Calculated properties

1. ordered BaGa1.5Al0.5 (space group Fmmm): r²SCAN shear modulus μ 28.1 GPa, Young's modulus 68.5 GPa, Poisson's ratio (μ) 0.22, D_calc 4.80 g cm⁻³, bulk modulus of elasticity 40.2 GPa, elastic anisotropy index Aᵁ 0.08
2. ZrIrCu2 (space group I4/mmm): r²SCAN shear modulus μ 60.9 GPa, Young's modulus 165 GPa, Poisson's ratio (μ) 0.35, D_calc 11.7 g cm⁻³, bulk modulus of elasticity 183 GPa, elastic anisotropy index Aᵁ 1.0
3. SrMnAsO6 (space group P312): r2SCAN+U shear modulus μ 43.8 GPa, Young's modulus 116 GPa, Poisson's ratio (μ) 0.33, D_calc 4.59 g cm⁻³, bulk modulus of elasticity 108 GPa, elastic anisotropy index Aᵁ 2.0
4. Li4NbO4 (space group I4/m): r²SCAN shear modulus μ 41.7 GPa, Young's modulus 107 GPa, Poisson's ratio (μ) 0.28, D_calc 3.22 g cm⁻³, bulk modulus of elasticity 80.5 GPa, elastic anisotropy index Aᵁ 0.88
5. DyBi2O4Br (space group P4/mmm): r²SCAN shear modulus μ 42.2 GPa, Young's modulus 107 GPa, Poisson's ratio (μ) 0.26, D_calc 8.65 g cm⁻³, bulk modulus of elasticity 67.0 GPa, elastic anisotropy index Aᵁ 1.5
6. ThRhSn (space group P-62m): r²SCAN shear modulus μ 52.7 GPa, Young's modulus 139 GPa, Poisson's ratio (μ) 0.32, D_calc 11.1 g cm⁻³, bulk modulus of elasticity 128 GPa, elastic anisotropy index Aᵁ 0.07
7. Zr6ZnIn (space group P4/mmm): r²SCAN shear modulus μ 51.2 GPa, Young's modulus 131 GPa, Poisson's ratio (μ) 0.28, D_calc 7.07 g cm⁻³, bulk modulus of elasticity 98.4 GPa, elastic anisotropy index Aᵁ 0.53
8. Cu5Zn2Si (space group I4/mmm): r²SCAN shear modulus μ 42.2 GPa, Young's modulus 116 GPa, Poisson's ratio (μ) 0.37, D_calc 8.22 g cm⁻³, bulk modulus of elasticity 146 GPa, elastic anisotropy index Aᵁ 10
9. HfPd3In2 (space group Cmmm): r²SCAN shear modulus μ 43.0 GPa, Young's modulus 116 GPa, Poisson's ratio (μ) 0.35, D_calc 11.3 g cm⁻³, bulk modulus of elasticity 132 GPa, elastic anisotropy index Aᵁ 0.40
10. Sr2MnAlO6 (space group Fm-3m): r2SCAN+U shear modulus μ 111 GPa, Young's modulus 277 GPa, Poisson's ratio (μ) 0.24, D_calc 5.34 g cm⁻³, bulk modulus of elasticity 180 GPa, elastic anisotropy index Aᵁ 0.05
11. La2InGa4Al3 (space group P-4m2): r²SCAN shear modulus μ 25.4 GPa, Young's modulus 67.9 GPa, Poisson's ratio (μ) 0.34, D_calc 5.81 g cm⁻³, bulk modulus of elasticity 67.8 GPa, elastic anisotropy index Aᵁ 1.6
12. CsBa2SnS4Cl (space group I4/mcm): r2SCAN+rVV10 shear modulus μ 21.9 GPa, Young's modulus 54.4 GPa, Poisson's ratio (μ) 0.24, D_calc 4.25 g cm⁻³, bulk modulus of elasticity 34.4 GPa, elastic anisotropy index Aᵁ 0.24 [measured: CsBa2SnS4Cl (β, tetragonal): density = 4.438 g/cm³ (calculated from X-ray cell)]
13. Sc6Sn2O (space group Fm-3m): r²SCAN shear modulus μ 46.0 GPa, Young's modulus 117 GPa, Poisson's ratio (μ) 0.27, D_calc 4.84 g cm⁻³, bulk modulus of elasticity 85.1 GPa, elastic anisotropy index Aᵁ 0.86
14. ZrPd3In2 (space group P4/mmm): r²SCAN shear modulus μ 40.6 GPa, Young's modulus 110 GPa, Poisson's ratio (μ) 0.36, D_calc 9.80 g cm⁻³, bulk modulus of elasticity 129 GPa, elastic anisotropy index Aᵁ 0.78
15. TiTaNb2 (space group F-43m): r²SCAN shear modulus μ 29.6 GPa, Young's modulus 83.3 GPa, Poisson's ratio (μ) 0.41, D_calc 9.64 g cm⁻³, bulk modulus of elasticity 154 GPa, elastic anisotropy index Aᵁ 0.11
16. C10H16Cl4Se (space group C2/c): r2SCAN+rVV10 shear modulus μ 7.3 GPa, Young's modulus 18.4 GPa, Poisson's ratio (μ) 0.26, D_calc 1.85 g cm⁻³, bulk modulus of elasticity 12.7 GPa, elastic anisotropy index Aᵁ 0.42
17. DyRhZn (space group Pnma): r²SCAN shear modulus μ 33.3 GPa, Young's modulus 90.8 GPa, Poisson's ratio (μ) 0.37, D_calc 9.93 g cm⁻³, bulk modulus of elasticity 112 GPa, elastic anisotropy index Aᵁ 0.72
18. BaPt(CN)4·4H2O (space group C2/c): r2SCAN+rVV10 shear modulus μ 10.2 GPa, Young's modulus 27.5 GPa, Poisson's ratio (μ) 0.35, D_calc 3.34 g cm⁻³, bulk modulus of elasticity 28.8 GPa, elastic anisotropy index Aᵁ 0.91 [measured: density = 3.05 g/cm³]
19. Li2Ca2Si5O13 (space group P-1): r²SCAN shear modulus μ 47.8 GPa, Young's modulus 120 GPa, Poisson's ratio (μ) 0.25, D_calc 2.74 g cm⁻³, bulk modulus of elasticity 80.1 GPa, elastic anisotropy index Aᵁ 0.53
20. GeTe2F12 (space group Pnnm): r²SCAN shear modulus μ 5.5 GPa, Young's modulus 15.2 GPa, Poisson's ratio (μ) 0.38, D_calc 3.77 g cm⁻³, bulk modulus of elasticity 14.3 GPa, elastic anisotropy index Aᵁ 5.1
21. La2IrAgAu (space group P4/nmm): r²SCAN shear modulus μ 24.9 GPa, Young's modulus 67.1 GPa, Poisson's ratio (μ) 0.35, D_calc 10.2 g cm⁻³, bulk modulus of elasticity 73.0 GPa, elastic anisotropy index Aᵁ 0.20
22. YIr4Zn8 (space group I4/mmm): r²SCAN shear modulus μ 64.6 GPa, Young's modulus 169 GPa, Poisson's ratio (μ) 0.31, D_calc 11.4 g cm⁻³, bulk modulus of elasticity 145 GPa, elastic anisotropy index Aᵁ 1.6
23. Sc2Ni2Ge (space group C2/c): r²SCAN shear modulus μ 41.8 GPa, Young's modulus 113 GPa, Poisson's ratio (μ) 0.35, D_calc 5.96 g cm⁻³, bulk modulus of elasticity 122 GPa, elastic anisotropy index Aᵁ 0.99
24. La6Bi2SbSe3 (space group C2/m): r2SCAN+rVV10 shear modulus μ 35.0 GPa, Young's modulus 88.6 GPa, Poisson's ratio (μ) 0.27, D_calc 6.99 g cm⁻³, bulk modulus of elasticity 63.7 GPa, elastic anisotropy index Aᵁ 1.9